We ran DFT-r2SCAN on Mg3In2Ga3 (C2/m) and found that its density of states within about 0.4 eV of the Fermi energy is 0.358 states/eV per atom.
When substitutional niobium on the titanium site (next to 4 Bi and 8 Ti) in Ti7Bi (I4/mmm) (1 out of 28) is calculated with DFT-r2SCAN, the unit-cell parameter a is 4.088 Å, the unit-cell parameter c is 17.38 Å, the average bond length at the dopant site (12 nearest neighbors) is 3.028 Å and the relative variation of the volume per atom is 0.119 %.
When the (001) K2TiBr4I2 surface (C2/m) (d_slab = 12.5 Å) is calculated with rev-vdW-DF2, the IP is 6.14 eV.
We ran DFT-r2SCAN on a neutral nickel-on-copper antisite defect in Ni2CuAl2 (R3m) (35-site supercell) and found that its density of states within about 0.4 eV of the Fermi energy is 0.549 states/eV per atom.
When substitutional lutetium on the strontium site in SrGe2O5 (C2/c) (1 out of 4) is calculated with DFT-HSE06, the theoretical widest gap in the density of states around E_F is 3.835 eV and the theoretical HOMO-LUMO energy gap ΔE_HL is 0.000 eV.
We ran DFT-PBEsol on a neutral iron vacancy (site 3 of 4) in Hf3Fe8Ga (Cm) (36-site supercell) and found that its density of states within about 0.4 eV of the Fermi energy is 0.900 states/eV per atom, its spin polarization ratio near the Fermi energy is -6.25 %, its cell spin magnetic moment is 32.09 μ_B and its largest on-site spin moment is 1.733 μ_B.
When As substituting for Te (site 2 of 2) in Ge2SeTe (Cm) (12.5% As) is calculated with DFT-PBEsol, the theoretical widest gap in the density of states around E_F is 0.298 eV and the theoretical HOMO-LUMO energy gap ΔE_HL is 0.000 eV.
We ran DFT-PBEsol on ScCuSe2 (P2/m) and found that its arithmetic mean of the Voigt and Reuss shear moduli is 34.76 GPa, its VRH Young's modulus is 88.98 GPa and its ν (Hill average) is 0.280.
We ran WC on a neutral gold-on-rhodium antisite defect in Sc3RhAu2 (P4/mmm) (24-site supercell) and found that its density of states within about 0.4 eV of the Fermi energy is 0.753 states/eV per atom.
We ran DFT-r2SCAN on Cd2Zn2S3Te (P3m1) and found that its unit-cell parameter a is 4.092 Å and its unit-cell parameter c is 27.13 Å.
When the (010) surface of B4PAs2Sb (Cm) (5.1 Å film) is calculated with PET-MAD-S 1.6 (machine-learned potential), the surface energy is 1.50 J/m².
When the neutral hydrogen interstitial in AuAg14Zn (Amm2) (relative to the pure elements, supercell of 32 atoms) is calculated with DFT (LDA) (remark: doubtful: it includes the strain energy of another functional's geometry), the formation energy E_f is 0.10 eV.